When the gas-phase reaction AlHBr2 → AlBr2 + H is calculated with ωB97M(2)//PBE0-D3(BJ) (remark: not checked against measurements), the reaction enthalpy at 298 K is 345.2 kJ/mol.

When Ta at the Σ5 (210)[001] symmetric tilt grain boundary in fcc Cu (on Cu sites, solute coverage 7.0 atoms/nm²) is calculated with r²SCAN + Landauer transport (remark: this method missed its lab check on pure metals' clean boundaries; may not be converged), the additional specific resistance due to the solute is 0.824 fΩ m², the resistance-area product is 0.965 fΩ m², the R̄ is 52.8 % and the areal Landauer conductance is 0.5468 ×10¹⁵ S/m².

When W in an interstitial position (Wᵢ) in dysprosium oxide [Ia-3] is calculated with r²SCAN with HSE06 band edges (remark: a lower state may be missing; a further charge may be stable), the most positive stable charge state is 6 e and the minimum stable charge q_min is 0.00 e.

When the reaction HCl* → Cl* + H* on Si-terminated IrSi(011) (axes b < a < c) is calculated with rev-vdW-DF2 (remark: not checked against measurements), the Δ_rE for separately adsorbed species is -1.39 eV.

We ran r²SCAN-D4//ωB97X-D3(BJ) on gaseous TeEtCl (name: chloro(ethyl)tellurium) (remark: not checked against measurements) and found that its vertical IE is 8.10 eV, its IP_ad is 8.06 eV, its EA (vertical) is 0.51 eV, its EA (adiabatic) is 1.61 eV and its vertical detachment energy of the anion is 2.50 eV.

We ran rev-vdW-DF2 on CH₂N(C)CH₂/δ-Ni₂Si(100) (Ni-terminated, axes b < a < c) and found that its adsorbate net charge from Bader charge analysis is -1.72 e, its ΔΦ upon adsorption (1 adsorbate per 1.05 nm²) is -0.53 eV and its harmonic ν_max of the adsorbate is 3007 cm^-1.

We ran ωB97M-V//ωB97X-D3(BJ) on gaseous InF(OH) (name: fluoro(hydroxo)indium) (remark: not checked against measurements) and found that its vertical IE is 9.33 eV, its IP_ad is 8.31 eV, its EA (vertical) is 2.30 eV, its EA (adiabatic) is 2.80 eV and its vertical detachment energy of the anion is 3.16 eV.

We ran r²SCAN+rVV10 on the reaction Al-N + HF → Al-F + H-N of one molecule with one Al-N bond in glassy AlN (at one 2.09 Å bond chosen for a low-lying TS, where the attacked Al has 4 N neighbors and the leaving N has 4 Al, at 107°, 107° and 130° to the bond) (remark: a learned potential made the glass; other bonds change too; the molecule falls apart with no barrier) and found that its ZPVE contribution to the reaction energy ΔE_r (w.r.t. the gas-phase reactant and guest-free glass) is 0.13 eV.